Relaxed structures from a DFT study of Ni on Al's site in InAl3P4 (P-43m)

They can include metastable forms and reference structures, such as a clean host or a free molecule. Learned potentials proposed many of the starting structures, and made any amorphous part.

A periodic cell (Al35In12NiP48, atomic moments summing to 2.1 μB), relaxed in r2SCAN:
96
Lattice="5.5794 11.1589 5.5794 5.5794 5.5794 -11.1589 -5.5794 11.1589 -5.5794" pbc="T T T"
P 1.422 18.255 -15.225
Al 0 13.953 -13.948
Al 2.772 16.749 -13.946
P 4.12 12.608 -12.613
P 1.447 15.286 -12.605
P 4.116 18.199 -12.62
P 4.111 23.769 -12.615
In -0.003 11.164 -11.158
Al 2.791 13.951 -11.155
In -0.013 16.774 -11.182
Al 2.775 19.537 -11.178
In 5.588 5.616 -11.132
Al 2.809 8.377 -11.135
In 5.568 11.14 -11.132
P 1.465 12.607 -9.697
P -1.456 15.29 -9.713
P 4.132 15.286 -9.706
P 1.461 18.199 -9.709
P 4.124 20.863 -9.714
P 7.035 23.771 -9.694
P 4.188 9.635 -9.634
Al 2.805 5.59 -8.371
Ni 5.584 8.349 -8.362
Al 0.003 8.373 -8.369
Al 2.81 11.136 -8.372
Al 8.356 11.137 -8.366
Al 5.582 13.946 -8.37
Al 0.003 13.954 -8.369
Al 2.789 16.735 -8.375
Al 0.003 19.529 -8.376
Al 5.581 19.529 -8.37
Al 2.79 22.306 -8.368
Al 8.369 22.307 -8.367
P 4.155 7.093 -7.093
P 6.982 9.642 -7.099
P 1.456 9.707 -7.034
P -1.469 12.621 -7.036
P 4.123 12.612 -7.042
P 1.46 15.284 -7.028
P 7.03 15.287 -7.034
P 4.115 18.2 -7.042
P 9.699 18.202 -7.031
P 1.451 20.859 -7.031
P 7.037 20.86 -7.022
P 4.12 23.776 -7.044
Al -2.794 8.368 -5.571
Al 2.803 8.373 -5.592
In 5.595 11.141 -5.607
In 0.002 11.169 -5.579
Al 2.796 13.945 -5.578
Al -2.802 13.956 -5.566
Al 8.368 13.954 -5.581
In 0.004 16.75 -5.577
In 5.58 16.75 -5.582
Al 2.789 19.53 -5.576
P 1.46 7.036 -4.132
P -1.46 9.713 -4.126
P 4.134 9.705 -4.134
P 1.462 12.619 -4.118
P 7.047 12.606 -4.128
P -1.45 15.286 -4.126
P 4.128 15.289 -4.129
P 9.71 15.288 -4.129
P 1.461 18.203 -4.11
P 7.042 18.199 -4.119
P 4.124 20.864 -4.121
Al 0 2.791 -2.785
Al 2.79 5.582 -2.789
Al 0.002 8.373 -2.788
Al 2.799 11.158 -2.795
Al 0 13.949 -2.788
Al 5.585 13.948 -2.801
Al 2.791 16.735 -2.786
Al -0.007 19.532 -2.782
Al 2.784 22.315 -2.789
P 1.451 4.129 -1.45
P 4.124 7.042 -1.461
P 1.461 9.709 -1.455
P 4.124 12.625 -1.462
P 1.456 15.282 -1.455
P 7.04 15.287 -1.459
P 4.116 18.206 -1.462
P 1.449 20.87 -1.439
Al 2.788 8.366 0
In 0.003 11.169 -0.002
In 5.58 11.166 -0.001
Al 8.37 13.948 -0.004
Al 2.791 13.95 0.001
In 0.001 16.741 -0.002
In 5.574 16.743 -0.007
P 1.461 7.029 1.462
P 4.125 9.705 1.452
P 1.465 12.616 1.463
P 7.036 12.621 1.46
P 4.13 15.281 1.453
Al 2.794 11.155 2.795

A periodic cell (Al35In12NiP48, charge +2, atomic moments summing to 0.7 μB), relaxed in r2SCAN:
96
Lattice="5.5794 11.1589 5.5794 5.5794 5.5794 -11.1589 -5.5794 11.1589 -5.5794" pbc="T T T"
P 1.423 18.309 -15.17
Al 2.794 11.156 -13.942
Al -0.004 13.956 -13.945
Al 2.797 16.762 -13.911
P 4.129 12.596 -12.587
P 1.453 15.288 -12.608
P 4.111 23.758 -12.61
In -0.013 11.174 -11.157
In 0.002 16.797 -11.201
Al 2.81 19.502 -11.161
In 5.561 5.647 -11.11
In 5.589 11.138 -11.122
Al 2.793 13.956 -11.148
P 1.461 12.612 -9.697
P 7.039 12.61 -9.691
P -1.46 15.31 -9.731
P 4.134 15.287 -9.702
P 1.459 18.194 -9.703
P 4.124 20.866 -9.711
P 7.037 23.78 -9.685
P 4.168 9.589 -9.594
Ni 5.579 8.371 -8.369
Al -2.806 11.179 -8.362
Al 0.002 13.975 -8.373
Al 5.586 13.959 -8.368
Al 2.797 16.737 -8.367
Al 0.012 19.53 -8.367
Al 5.58 19.531 -8.368
Al 2.785 22.308 -8.373
Al 2.782 11.157 -8.347
P 4.163 7.144 -7.132
P 7.002 9.569 -7.135
P 1.432 9.715 -7.034
P -1.472 12.635 -7.029
P 4.133 12.613 -7.045
P 1.46 15.284 -7.031
P 7.037 15.294 -7.033
P 4.114 18.21 -7.04
P 9.701 18.216 -7.029
P 1.449 20.867 -7.03
P 7.032 20.876 -7.025
P 4.115 23.78 -7.047
Al -2.801 8.384 -5.558
Al 2.784 8.414 -5.592
In 5.575 11.121 -5.63
In -0.01 11.19 -5.567
Al -2.78 13.998 -5.57
Al 2.797 13.954 -5.577
Al 8.364 13.951 -5.591
In 5.566 16.747 -5.597
In 0.024 16.768 -5.579
Al 2.785 19.542 -5.575
Al 8.352 19.526 -5.575
P 7.039 12.587 -4.157
P 1.46 7.042 -4.145
P -1.458 9.72 -4.116
P 4.139 9.698 -4.13
P 1.474 12.617 -4.124
P -1.422 15.285 -4.123
P 4.125 15.294 -4.128
P 9.701 15.293 -4.123
P 1.46 18.219 -4.101
P 7.011 18.213 -4.125
P 4.107 20.884 -4.118
Al -0.001 2.8 -2.795
Al 2.797 5.605 -2.8
Al 0.008 8.379 -2.778
Al 2.807 11.169 -2.79
Al 5.581 13.948 -2.818
Al 0.029 13.953 -2.781
Al -2.78 16.722 -2.818
Al 2.789 16.747 -2.784
Al 8.358 16.765 -2.827
Al -0.012 19.544 -2.771
Al 5.551 19.544 -2.789
P 1.453 4.133 -1.453
P 4.128 7.041 -1.456
P 1.473 9.706 -1.457
P 4.134 12.629 -1.46
P 7.038 15.299 -1.472
P 4.106 18.216 -1.45
P -1.422 12.615 -1.45
P 1.47 15.289 -1.448
P 1.443 20.9 -1.413
Al 2.8 8.372 -0.002
In 0.028 11.158 0.015
In 5.58 11.17 0
Al 2.799 13.954 0.004
Al 8.366 13.959 -0.018
In 0.009 16.744 0.005
In 5.569 16.751 -0.014
P 4.127 9.707 1.46
P 1.471 12.624 1.469
P 7.034 12.634 1.454
P 4.132 15.292 1.454
Al 2.795 11.16 2.792

A periodic cell (Al17In6NiP24, charge +2, net moment 1 μB), relaxed in HSE06:
48
Lattice="-5.5794 -5.5794 5.5794 -5.5794 5.5794 5.5794 -5.5794 0 -11.1589" pbc="T T T"
P -7.049 -1.448 -9.67
P -7.059 1.598 -7.141
P -9.704 -1.449 -7.012
P -9.758 4.178 -6.956
In -5.509 0.078 -5.651
Al -8.326 -2.739 -5.582
Al -8.409 2.845 -5.552
In -11.224 -5.499 -5.489
In -11.157 -0.069 -5.512
P -6.981 -1.402 -4.18
P -9.719 1.443 -4.125
P -9.686 -3.971 -3.976
P -12.629 -1.592 -3.952
Al -8.33 0.014 -2.854
Ni -11.161 -2.801 -2.77
Al -2.788 -0.01 -2.779
Al -11.158 2.799 -2.778
Al -5.58 2.783 -2.768
Al -13.984 0.012 -2.705
P -9.683 -1.595 -1.6
P -6.967 -4.12 -1.461
P -4.113 -1.473 -1.457
P -7.047 1.437 -1.458
P -9.684 4.13 -1.468
P -12.599 1.446 -1.432
In -11.159 -0.071 -0.05
Al -8.318 -2.85 0
In -5.588 -0.023 -0.012
Al -8.357 2.782 0.004
P -7.04 -1.468 1.447
P -9.681 1.393 1.413
P -9.693 -4.103 1.464
P -12.612 -1.448 1.461
P -4.187 1.459 1.482
P -7.04 4.11 1.48
Al -11.118 2.786 2.741
Al -5.577 -2.795 2.79
Al -13.901 0.015 2.844
Al -8.367 -0.033 2.801
Al -2.832 0.015 2.757
Al -5.618 2.787 2.858
P -7.043 -4.1 4.14
P -9.695 -1.47 4.151
P -7.054 1.396 4.19
Al -8.414 -2.844 5.605
In -11.144 -0.023 5.609
Al -8.378 2.781 5.601
P -9.691 1.437 7.061

A periodic cell (Al17In6NiP24, charge +1), relaxed in HSE06:
48
Lattice="-5.5794 -5.5794 5.5794 -5.5794 5.5794 5.5794 -5.5794 0 -11.1589" pbc="T T T"
P -7.051 -1.43 -9.659
P -7.109 1.628 -7.141
P -9.705 -1.452 -6.996
P -9.788 4.192 -6.931
In -5.535 0.126 -5.696
Al -8.296 -2.751 -5.586
In -11.182 -0.114 -5.461
Al -8.435 2.833 -5.549
In -11.199 -5.452 -5.442
P -6.954 -1.385 -4.202
P -9.725 1.434 -4.115
P -9.62 -3.958 -3.985
P -12.65 -1.602 -3.915
Al -8.329 -0.011 -2.851
Ni -11.159 -2.87 -2.793
Al -2.787 -0.001 -2.778
Al -11.155 2.801 -2.778
Al -5.574 2.779 -2.785
Al -13.994 -0.005 -2.703
P -9.677 -1.619 -1.638
P -6.95 -4.124 -1.465
P -4.112 -1.467 -1.453
P -7.049 1.441 -1.467
P -9.68 4.149 -1.473
P -12.59 1.437 -1.445
In -11.132 -0.114 -0.103
Al -8.32 -2.835 -0.032
In -5.598 -0.019 -0.009
Al -8.37 2.782 -0.002
P -9.681 -4.103 1.445
P -12.602 -1.453 1.442
P -9.699 1.381 1.399
P -7.046 -1.472 1.451
P -4.203 1.457 1.487
P -7.042 4.111 1.476
Al -11.111 2.793 2.732
Al -5.584 -2.793 2.809
Al -13.878 0.019 2.816
Al -8.369 -0.022 2.803
Al -2.848 0.026 2.786
Al -5.626 2.791 2.87
P -7.054 -4.099 4.159
P -9.694 -1.474 4.15
P -7.042 1.385 4.209
Al -8.415 -2.828 5.636
In -11.134 -0.018 5.612
Al -8.369 2.787 5.61
P -9.691 1.447 7.074

A periodic cell (Al17In6NiP24, charge -1, net moment 2 μB), relaxed in HSE06:
48
Lattice="-5.5794 -5.5794 5.5794 -5.5794 5.5794 5.5794 -5.5794 0 -11.1589" pbc="T T T"
P -7.034 -1.426 -9.692
Al -8.382 0.022 -8.335
P -7.084 1.498 -7.025
In -11.13 -5.541 -5.552
Al -8.345 -2.802 -5.595
In -5.611 0.041 -5.611
Al -8.394 2.778 -5.562
In -11.19 -0.047 -5.532
P -9.651 -4.09 -4.137
P -12.595 -1.509 -4.064
P -7.023 -1.446 -4.137
P -9.721 1.444 -4.111
Ni -11.159 -2.903 -2.797
Al -5.58 -2.786 -2.801
Al -13.934 -0.026 -2.802
Al -8.389 -0.028 -2.777
Al -2.791 0.01 -2.789
Al -11.16 2.794 -2.79
Al -5.579 2.784 -2.8
P -7.023 -4.123 -1.455
P -9.728 -1.511 -1.514
P -4.123 -1.454 -1.453
P -12.599 1.445 -1.47
P -7.046 1.458 -1.461
P -9.706 4.152 -1.465
Al -8.382 -2.763 -0.03
In -11.13 -0.045 -0.05
In -5.59 0.005 -0.002
Al -8.384 2.799 -0.009
P -9.696 -4.12 1.441
P -12.604 -1.458 1.448
P -9.714 1.446 1.441
P -7.038 -1.455 1.458
P -4.139 1.457 1.455
P -7.039 4.127 1.453
Al -5.586 -2.793 2.801
Al -13.937 0.019 2.757
Al -8.371 0.01 2.791
Al -5.583 2.793 2.801
P -7.046 -4.119 4.14
P -9.706 -1.456 4.122
P -4.134 -1.458 4.132
P -7.028 1.448 4.141
P -4.138 4.131 4.136
Al -8.361 -2.761 5.61
In -11.151 0.006 5.582
Al -8.358 2.801 5.591
P -9.698 1.46 7.043

A periodic cell (Al17In6NiP24, charge -2, net moment 1 μB), relaxed in HSE06:
48
Lattice="-5.5794 -5.5794 5.5794 -5.5794 5.5794 5.5794 -5.5794 0 -11.1589" pbc="T T T"
P -7.027 -1.435 -9.696
Al -8.35 0.034 -8.318
P -7.027 1.507 -7.066
P -9.688 -1.461 -7.017
Al -8.373 -2.846 -5.555
In -5.636 0.04 -5.618
Al -8.368 2.733 -5.602
In -11.103 -5.538 -5.543
In -11.194 -0.059 -5.533
P -9.715 -4.071 -4.09
P -12.61 -1.518 -4.103
P -7.028 -1.456 -4.126
P -9.713 1.435 -4.115
Ni -11.161 -2.794 -2.791
Al -5.587 -2.789 -2.796
Al -8.405 -0.048 -2.753
Al -2.793 0.01 -2.789
Al -11.16 2.775 -2.79
P -7.038 -4.119 -1.452
P -9.709 -1.52 -1.477
P -12.608 1.436 -1.464
P -7.039 1.455 -1.465
P -9.713 4.142 -1.463
P -4.132 -1.449 -1.448
In -11.126 -0.059 -0.05
Al -8.387 -2.753 -0.008
In -5.59 0.011 0.014
Al -8.379 2.803 -0.015
P -12.631 -1.46 1.438
P -9.716 1.458 1.438
P -7.031 4.132 1.45
P -9.71 -4.128 1.453
P -7.031 -1.456 1.479
P -4.122 1.462 1.453
Al -13.97 0.034 2.739
Al -11.176 -2.781 2.767
Al -5.567 -2.782 2.814
Al -8.369 0.026 2.789
Al -5.576 2.79 2.796
P -7.033 -4.129 4.127
P -9.709 -1.455 4.099
P -7.027 1.46 4.143
P -4.134 4.122 4.125
Al -8.353 -2.751 5.588
In -11.151 0.009 5.565
Al -8.363 2.803 5.597
P -9.704 1.454 7.045
Al -8.337 -0.048 8.332

A periodic cell (Al17In6NiP24, charge -3), relaxed in HSE06:
48
Lattice="-5.5794 -5.5794 5.5794 -5.5794 5.5794 5.5794 -5.5794 0 -11.1589" pbc="T T T"
P -7.04 -1.415 -9.685
Al -8.339 0.051 -8.267
P -6.961 1.561 -7.129
P -9.709 -1.46 -6.996
In -5.695 0.048 -5.623
Al -8.338 2.706 -5.626
In -11.063 -5.533 -5.515
Al -8.422 -2.87 -5.513
In -11.222 -0.059 -5.502
P -7.064 -1.463 -4.101
P -9.715 1.443 -4.107
P -9.796 -4.018 -4.01
P -12.542 -1.545 -4.017
Ni -11.169 -2.784 -2.781
Al -5.613 -2.776 -2.775
Al -13.895 -0.043 -2.84
Al -2.796 0.036 -2.783
Al -11.169 2.785 -2.782
Al -8.433 -0.044 -2.719
P -15.267 -1.457 -1.456
P -9.787 -1.547 -1.546
P -9.725 4.163 -1.451
P -7.074 -4.115 -1.45
P -4.132 -1.434 -1.441
P -12.619 1.448 -1.449
P -7.045 1.485 -1.448
In -11.11 -0.061 -0.065
Al -8.433 -2.707 -0.04
In -5.593 0.031 0.024
Al -8.403 2.818 0.001
P -9.716 -4.125 1.431
P -12.63 -1.457 1.43
P -7.044 -1.441 1.483
P -9.733 1.476 1.466
P -4.11 1.468 1.467
P -7.039 4.143 1.458
Al -14.003 0.046 2.707
Al -11.173 -2.775 2.759
Al -5.589 -2.777 2.835
Al -8.385 0.035 2.803
Al -5.562 2.805 2.802
P -9.719 -1.449 4.122
P -7.027 1.475 4.131
P -7.04 -4.127 4.168
Al -8.32 -2.709 5.641
In -11.163 0.035 5.573
Al -8.356 2.816 5.6
P -9.71 1.482 7.051

A periodic cell (Al17In6NiP24, charge +3), relaxed in HSE06:
48
Lattice="-5.5794 -5.5794 5.5794 -5.5794 5.5794 5.5794 -5.5794 0 -11.1589" pbc="T T T"
P -7.045 -1.453 -9.688
P -7.048 1.606 -7.179
In -5.518 0.076 -5.654
Al -8.343 -2.725 -5.593
Al -8.399 2.854 -5.565
In -11.224 -5.503 -5.51
In -11.163 -0.054 -5.534
P -7.001 -1.403 -4.183
P -9.718 1.446 -4.142
P -9.706 -3.961 -3.962
P -12.621 -1.619 -3.953
Al -8.335 0.023 -2.863
Ni -11.165 -2.793 -2.78
Al -2.791 -0.012 -2.791
Al -11.161 2.795 -2.79
Al -5.582 2.785 -2.78
Al -13.981 0.018 -2.717
P -9.694 -1.625 -1.629
P -6.989 -4.106 -1.478
P -4.114 -1.471 -1.469
P -7.048 1.447 -1.463
P -9.697 4.124 -1.468
P -15.322 -1.402 -1.395
P -12.608 1.452 -1.439
In -11.161 -0.056 -0.052
Al -8.323 -2.853 0.016
In -5.586 -0.03 -0.031
Al -8.362 2.781 0.003
P -7.038 -1.459 1.444
P -12.609 -1.445 1.45
P -9.686 1.398 1.407
P -9.704 -4.111 1.46
P -4.174 1.476 1.478
P -7.045 4.112 1.467
Al -2.827 -0.002 2.736
Al -11.128 2.791 2.725
Al -5.577 -2.796 2.777
Al -13.916 -0.004 2.845
Al -8.368 -0.023 2.788
Al -5.616 2.796 2.852
P -7.039 -4.108 4.12
P -9.7 -1.458 4.13
P -4.136 -1.447 4.135
P -7.053 1.399 4.171
Al -8.415 -2.847 5.565
In -11.149 -0.029 5.605
Al -8.376 2.779 5.579
P -9.691 1.443 7.041

A periodic cell (Al17In6NiP24, charge +1, net moment 2 μB), relaxed in HSE06:
48
Lattice="-5.5794 -5.5794 5.5794 -5.5794 5.5794 5.5794 -5.5794 0 -11.1589" pbc="T T T"
P -7.049 1.576 -7.128
P -9.691 -1.447 -7.035
Al -8.345 -2.773 -5.597
In -5.541 0.063 -5.642
Al -8.397 2.828 -5.573
In -11.144 -0.071 -5.527
P -7.015 -1.411 -4.171
P -9.708 -4.058 -4.099
P -9.713 1.444 -4.129
P -12.623 -1.576 -4.017
Ni -11.109 -2.788 -2.78
Al -8.358 0.004 -2.816
Al -2.793 -0.005 -2.793
Al -11.165 2.797 -2.793
Al -5.587 2.788 -2.784
Al -13.964 -0.015 -2.741
P -7.011 -4.115 -1.463
P -9.7 -1.5 -1.491
P -4.117 -1.466 -1.459
P -12.602 1.444 -1.453
P -7.047 1.449 -1.461
P -9.699 4.136 -1.475
Al -8.346 -2.805 0
In -11.16 -0.028 -0.017
In -5.595 -0.019 -0.021
Al -8.372 2.79 -0.004
P -9.696 1.431 1.439
P -4.172 1.448 1.45
P -9.703 -4.11 1.451
P -7.033 -1.46 1.453
P -12.62 -1.446 1.456
P -1.466 -1.446 1.463
P -7.038 4.114 1.463
Al -5.575 -2.794 2.783
Al -13.94 0.027 2.796
Al -8.371 -0.019 2.795
Al -2.809 0.025 2.752
Al -11.142 2.799 2.761
Al -5.606 2.773 2.819
P -7.042 -4.114 4.122
P -9.703 -1.464 4.137
P -7.041 1.401 4.175
P -4.167 4.143 4.157
In -5.614 -5.54 5.61
Al -8.398 -2.829 5.584
In -11.158 -0.008 5.585
Al -8.374 2.779 5.592
P -9.692 1.431 7.048

A periodic cell (Al17In6NiP24, net moment 1 μB), relaxed in HSE06:
48
Lattice="-5.5794 -5.5794 5.5794 -5.5794 5.5794 5.5794 -5.5794 0 -11.1589" pbc="T T T"
P -7.029 -1.403 -9.686
P -9.681 -1.438 -7.039
P -7.123 1.584 -7.014
Al -8.299 -2.775 -5.638
In -5.564 0.091 -5.627
In -11.152 -5.49 -5.537
In -11.168 -0.087 -5.516
Al -8.443 2.828 -5.51
P -7.001 -1.419 -4.171
P -9.635 -4.004 -4.148
P -9.736 1.431 -4.094
P -12.591 -1.593 -4.038
Ni -11.149 -2.962 -2.78
Al -13.927 -0.058 -2.758
Al -8.394 -0.054 -2.795
Al -2.79 0.002 -2.788
Al -11.159 2.812 -2.784
Al -5.594 2.794 -2.781
P -9.734 -1.574 -1.511
P -12.573 1.428 -1.474
P -7.065 1.438 -1.475
P -9.697 4.175 -1.476
P -6.999 -4.098 -1.442
P -4.118 -1.454 -1.447
Al -8.358 -2.774 -0.001
In -11.124 -0.071 -0.045
In -5.6 0 -0.011
Al -8.375 2.803 -0.016
P -9.701 1.437 1.424
P -4.165 1.47 1.442
P -9.695 -4.101 1.465
P -7.024 -1.456 1.464
P -12.622 -1.433 1.468
P -7.036 4.124 1.459
Al -5.558 -2.792 2.792
Al -8.365 0.005 2.792
Al -13.926 0.071 2.782
Al -2.812 0.062 2.781
Al -11.136 2.8 2.764
Al -5.605 2.781 2.822
P -7.04 -4.109 4.119
P -9.699 -1.453 4.13
P -7.034 1.419 4.183
P -4.173 4.145 4.168
Al -8.377 -2.793 5.586
In -11.143 0.005 5.59
Al -8.36 2.801 5.608
P -9.667 1.43 7.061

A periodic cell (Al17In6NiP24, charge +1), relaxed in DD-RSH-CAM:
48
Lattice="-5.5794 -5.5794 5.5794 -5.5794 5.5794 5.5794 -5.5794 0 -11.1589" pbc="T T T"
P -7.059 -1.426 -9.653
P -7.153 1.552 -7.068
P -9.723 -1.464 -6.999
P -9.757 4.165 -6.944
In -5.525 0.091 -5.659
Al -8.304 -2.77 -5.615
In -11.209 -5.49 -5.479
In -11.197 -0.091 -5.486
Al -8.431 2.814 -5.518
P -6.985 -1.411 -4.19
P -9.582 -4.03 -4.059
P -9.739 1.434 -4.105
P -12.673 -1.545 -3.976
Ni -11.16 -2.9 -2.786
Al -8.337 0.001 -2.846
Al -2.786 -0.008 -2.779
Al -11.156 2.807 -2.777
Al -5.571 2.781 -2.791
Al -13.983 0.002 -2.707
P -9.651 -1.555 -1.576
P -6.962 -4.124 -1.462
P -12.579 1.439 -1.453
P -7.04 1.445 -1.47
P -9.674 4.153 -1.48
P -4.112 -1.462 -1.448
In -11.118 -0.088 -0.076
Al -8.314 -2.815 -0.025
In -5.599 -0.015 -0.003
Al -8.364 2.789 -0.009
P -9.674 -4.098 1.446
P -12.587 -1.462 1.444
P -9.691 1.416 1.412
P -7.043 -1.466 1.462
P -4.193 1.457 1.484
P -7.039 4.119 1.468
Al -11.113 2.795 2.748
Al -5.587 -2.795 2.813
Al -13.866 0.009 2.797
Al -8.366 -0.001 2.803
Al -2.866 0.012 2.804
Al -5.626 2.793 2.853
P -9.693 -1.47 4.136
P -7.06 -4.095 4.16
P -7.045 1.418 4.197
Al -8.42 -2.81 5.627
In -11.131 -0.013 5.603
Al -8.372 2.792 5.615
P -9.698 1.449 7.076

A periodic cell (Al17In6NiP24, charge -1, net moment 2 μB), relaxed in DD-RSH-CAM:
48
Lattice="-5.5794 -5.5794 5.5794 -5.5794 5.5794 5.5794 -5.5794 0 -11.1589" pbc="T T T"
P -7.039 -1.435 -9.693
Al -8.39 0.003 -8.335
P -9.715 -1.472 -7.022
P -7.105 1.444 -6.998
Al -8.344 -2.808 -5.59
In -11.182 -0.024 -5.551
In -5.607 0.013 -5.594
Al -8.395 2.771 -5.568
P -9.633 -4.141 -4.163
P -12.627 -1.462 -4.106
P -7.032 -1.457 -4.116
P -9.718 1.451 -4.106
Ni -11.16 -2.883 -2.797
Al -5.586 -2.79 -2.788
Al -8.38 -0.01 -2.767
Al -2.791 0.01 -2.789
Al -11.161 2.793 -2.79
P -7.039 -4.121 -1.451
P -9.695 -1.467 -1.475
P -4.124 -1.454 -1.456
P -12.601 1.451 -1.473
P -7.032 1.469 -1.461
P -9.701 4.141 -1.466
Al -8.381 -2.756 -0.014
In -16.712 0.012 0.009
In -11.136 -0.025 -0.031
In -5.586 0.005 0.001
Al -8.377 2.802 -0.008
P -9.697 -4.125 1.444
P -12.604 -1.47 1.443
P -7.038 -1.452 1.468
P -9.71 1.464 1.451
P -4.125 1.457 1.453
P -7.037 4.128 1.456
Al -11.152 -2.791 2.775
Al -5.591 -2.789 2.805
Al -13.929 0.001 2.758
Al -8.371 0.017 2.79
Al -5.579 2.788 2.788
P -7.045 -4.123 4.138
P -9.703 -1.455 4.112
P -7.034 1.464 4.13
P -4.128 4.119 4.115
Al -8.362 -2.756 5.596
In -11.154 0.005 5.576
Al -8.366 2.802 5.591
P -9.711 1.469 7.043
Al -8.363 -0.008 8.348

A periodic cell (Al17In6NiP24, charge -2, net moment 1 μB), relaxed in DD-RSH-CAM:
48
Lattice="-5.5794 -5.5794 5.5794 -5.5794 5.5794 5.5794 -5.5794 0 -11.1589" pbc="T T T"
P -7.035 -1.434 -9.691
Al -8.361 0.022 -8.308
P -9.699 -1.473 -7.015
P -7.046 1.481 -7.048
Al -8.37 -2.85 -5.559
In -5.634 0.025 -5.615
Al -8.372 2.728 -5.598
In -11.102 -5.55 -5.544
In -11.193 -0.047 -5.541
P -9.695 -4.092 -4.103
P -7.034 -1.464 -4.119
P -9.716 1.438 -4.107
Ni -11.168 -2.791 -2.791
Al -5.592 -2.787 -2.787
Al -8.389 -0.032 -2.75
Al -2.791 0.015 -2.789
Al -11.162 2.78 -2.789
P -7.041 -4.126 -1.453
P -9.682 -1.494 -1.469
P -4.122 -1.454 -1.452
P -12.606 1.437 -1.47
P -7.031 1.47 -1.464
P -9.705 4.141 -1.468
Al -8.377 -2.746 -0.01
In -11.122 -0.051 -0.047
In -5.587 0.008 0.007
Al -8.384 2.802 -0.013
P -9.7 -4.13 1.439
P -12.62 -1.469 1.432
P -7.026 -1.454 1.483
P -9.715 1.464 1.453
P -4.122 1.455 1.456
P -7.039 4.129 1.451
Al -13.961 0.021 2.73
Al -11.164 -2.787 2.756
Al -5.58 -2.788 2.822
Al -8.371 0.02 2.79
Al -5.572 2.795 2.788
P -7.042 -4.13 4.144
P -9.716 -1.457 4.096
P -7.028 1.467 4.126
P -4.126 4.115 4.12
Al -8.365 -2.744 5.592
In -11.153 0.008 5.57
Al -8.357 2.803 5.595
P -7.055 -1.484 7.041
P -9.711 1.47 7.044
Al -8.352 -0.031 8.329

A periodic cell (Al17In6NiP24, charge -3), relaxed in DD-RSH-CAM:
48
Lattice="-5.5794 -5.5794 5.5794 -5.5794 5.5794 5.5794 -5.5794 0 -11.1589" pbc="T T T"
P -7.042 -1.413 -9.682
Al -8.344 0.049 -8.263
P -6.967 1.563 -7.135
P -9.707 -1.467 -6.994
In -5.697 0.05 -5.626
Al -8.341 2.701 -5.627
In -11.06 -5.532 -5.513
Al -8.418 -2.875 -5.512
In -11.224 -0.061 -5.5
P -7.066 -1.463 -4.101
P -9.714 1.443 -4.102
P -9.79 -4.017 -4.005
P -12.548 -1.547 -4.013
Ni -11.168 -2.785 -2.781
Al -5.615 -2.776 -2.774
Al -2.796 0.037 -2.783
Al -11.17 2.785 -2.782
Al -8.429 -0.042 -2.715
P -7.077 -4.113 -1.45
P -15.265 -1.458 -1.457
P -9.781 -1.549 -1.549
P -12.62 1.448 -1.454
P -9.722 4.163 -1.454
P -4.129 -1.437 -1.444
P -7.045 1.489 -1.448
In -11.108 -0.062 -0.067
Al -8.43 -2.702 -0.039
In -5.593 0.03 0.023
Al -8.403 2.819 0
P -9.714 -4.124 1.43
P -12.631 -1.463 1.427
P -7.044 -1.442 1.488
P -9.734 1.477 1.466
P -4.107 1.469 1.468
P -7.041 4.141 1.461
Al -13.999 0.044 2.703
Al -11.172 -2.776 2.756
Al -5.59 -2.777 2.838
Al -8.385 0.037 2.803
Al -5.561 2.805 2.801
P -9.719 -1.45 4.117
P -7.027 1.477 4.131
P -7.043 -4.126 4.171
Al -8.324 -2.703 5.64
In -11.163 0.034 5.573
Al -8.355 2.816 5.601
P -9.711 1.486 7.052
Al -8.319 -0.041 8.315

A periodic cell (Al17In6NiP24, charge +3), relaxed in DD-RSH-CAM:
48
Lattice="-5.5794 -5.5794 5.5794 -5.5794 5.5794 5.5794 -5.5794 0 -11.1589" pbc="T T T"
P -7.057 -1.449 -9.677
P -7.117 1.565 -7.158
P -9.724 -1.47 -6.988
In -5.521 0.093 -5.693
Al -8.316 -2.754 -5.574
Al -8.429 2.826 -5.586
In -11.213 -5.488 -5.476
In -11.185 -0.083 -5.493
P -6.97 -1.391 -4.195
P -9.721 1.446 -4.12
P -9.639 -3.992 -3.981
P -12.721 -1.559 -4.014
Ni -11.159 -2.742 -2.77
Al -8.306 0.007 -2.849
Al -2.789 -0.002 -2.793
Al -11.163 2.789 -2.789
P -9.586 -1.555 -1.564
P -6.983 -4.108 -1.491
P -4.111 -1.467 -1.481
P -12.607 1.448 -1.457
P -7.023 1.483 -1.478
P -9.684 4.125 -1.483
In -11.135 -0.083 -0.094
Al -8.291 -2.83 0.013
In -5.593 -0.039 -0.041
Al -8.356 2.788 -0.004
P -9.682 -4.108 1.435
P -12.6 -1.464 1.407
P -9.673 1.402 1.4
P -7.018 -1.452 1.466
P -4.182 1.468 1.491
P -7.045 4.115 1.478
Al -11.123 2.786 2.707
Al -11.146 -2.792 2.755
Al -5.596 -2.794 2.821
Al -13.892 -0.04 2.798
Al -8.371 -0.033 2.79
Al -2.852 -0.041 2.781
Al -5.624 2.787 2.869
P -7.061 -4.107 4.145
P -9.72 -1.456 4.114
P -7.069 1.401 4.18
P -4.195 4.184 4.192
Al -8.445 -2.829 5.571
In -11.145 -0.037 5.611
Al -8.385 2.783 5.586
P -9.718 1.476 7.058
Al -8.43 -0.001 8.424
